Computed values

DFT (r2SCAN) run on Zr8C5 (R-3m) finished: unscreened free-electron (Drude) plasma energy = 2.16 eV, minimum unscreened ħω_p over polarizations = 2.00 eV, position of the lowest plasmon resonance = 16.64 eV, solar energy absorption of an opaque layer = 51 %, visible light transmission (VLT) through a 10 nm film = 37 %, width of the hyperbolic region = 0.00 eV
DFT (r2SCAN) run on YCu4Sn (F-43m) finished: unscreened free-electron (Drude) plasma energy = 4.60 eV, position of the lowest plasmon resonance = 14.01 eV, localized surface plasmon resonance quality factor −ε_1/ε_2 at 633 nm = 0.38, solar energy absorption of an opaque layer = 36 %, visible light transmission (VLT) through a 10 nm film = 15 %, mean imaginary part of the interband dielectric function from 800 to 2500 nm = 20
DFT (r2SCAN) run on Sr2NiIrZn6 (R-3m) finished: unscreened free-electron (Drude) plasma energy = 2.87 eV, minimum unscreened ħω_p over polarizations = 2.73 eV, position of the lowest plasmon resonance = 12.29 eV, solar energy absorption of an opaque layer = 50 %, visible light transmission (VLT) through a 10 nm film = 36 %, width of the hyperbolic region = 0.00 eV
DFT (r2SCAN) run on ScPd2Zn3 (P6/mmm) finished: unscreened free-electron (Drude) plasma energy = 6.09 eV, minimum unscreened ħω_p over polarizations = 5.41 eV, position of the lowest plasmon resonance = 11.86 eV, localized surface plasmon resonance quality factor −ε_1/ε_2 at 633 nm = 0.58, solar energy absorption of an opaque layer = 35 %, visible light transmission (VLT) through a 10 nm film = 40 %
DFT (r2SCAN) run on Ti4PN2 (Cmcm) finished: unscreened free-electron (Drude) plasma energy = 2.92 eV, minimum unscreened ħω_p over polarizations = 2.22 eV, localized surface plasmon resonance quality factor −ε_1/ε_2 at 633 nm = 0.19, solar energy absorption of an opaque layer = 40 %, visible light transmission (VLT) through a 10 nm film = 24 %, mean imaginary part of the interband dielectric function from 800 to 2500 nm = 46
DFT (r2SCAN) run on ScAlB3 (Cmcm) finished: unscreened free-electron (Drude) plasma energy = 4.77 eV, minimum unscreened ħω_p over polarizations = 2.79 eV, position of the lowest plasmon resonance = 20.56 eV, solar energy absorption of an opaque layer = 51 %, visible light transmission (VLT) through a 10 nm film = 35 %, width of the hyperbolic region = 0.30 eV
DFT (r2SCAN) run on Ta2NbGa (P4/mmm) finished: unscreened free-electron (Drude) plasma energy = 4.19 eV, minimum unscreened ħω_p over polarizations = 3.82 eV, position of the lowest plasmon resonance = 20.91 eV, solar energy absorption of an opaque layer = 40 %, visible light transmission (VLT) through a 10 nm film = 16 %, width of the hyperbolic region = 0.00 eV
DFT (r2SCAN) run on Mg2Pd3Zn4 (C2/m) finished: unscreened free-electron (Drude) plasma energy = 6.27 eV, minimum unscreened ħω_p over polarizations = 5.83 eV, position of the lowest plasmon resonance = 11.39 eV, localized surface plasmon resonance quality factor −ε_1/ε_2 at 633 nm = 0.87, solar energy absorption of an opaque layer = 29 %, visible light transmission (VLT) through a 10 nm film = 33 %
r²SCAN+rVV10 run on SrPtBi (P-6m2) finished: unscreened free-electron (Drude) plasma energy = 4.38 eV, minimum unscreened ħω_p over polarizations = 4.14 eV, position of the lowest plasmon resonance = 11.19 eV, solar energy absorption of an opaque layer = 51 %, visible light transmission (VLT) through a 10 nm film = 43 %, width of the hyperbolic region = 0.00 eV
DFT (r2SCAN) run on CaZr2H7 (I4mm) finished: unscreened free-electron (Drude) plasma energy = 2.94 eV, minimum unscreened ħω_p over polarizations = 0.19 eV, position of the lowest plasmon resonance = 17.77 eV, solar energy absorption of an opaque layer = 54 %, visible light transmission (VLT) through a 10 nm film = 43 %, width of the hyperbolic region = 0.17 eV
DFT (r2SCAN) run on SrLaIn6 (Pmm2) finished: unscreened free-electron (Drude) plasma energy = 3.90 eV, minimum unscreened ħω_p over polarizations = 2.57 eV, position of the lowest plasmon resonance = 11.26 eV, localized surface plasmon resonance quality factor −ε_1/ε_2 at 633 nm = 0.28, solar energy absorption of an opaque layer = 33 %, visible light transmission (VLT) through a 10 nm film = 19 %
DFT (r2SCAN) run on Ni2NbAl (P63/mmc) finished: unscreened free-electron (Drude) plasma energy = 2.19 eV, minimum unscreened ħω_p over polarizations = 1.92 eV, position of the lowest plasmon resonance = 15.99 eV, solar energy absorption of an opaque layer = 46 %, visible light transmission (VLT) through a 10 nm film = 13 %, width of the hyperbolic region = 0.00 eV